First-principles data

## clean NiSi(010) (Pnma setting, b the shortest axis), Ni atom (bonded to 8 C) of intact adsorbed NiCp2, coverage = 0.89/nm2
r2SCAN+rVV10 results
remark: the thin slab distorts; the surface is metastable, as it has a lower form; partly dissociated, with a bond stretched by over 18%
shortest bond length Ni-C: 1.90 Å
longest bond length Ni-C: 2.15 Å
height above the adsorbate-free surface's top heavy atom: 4.1 Å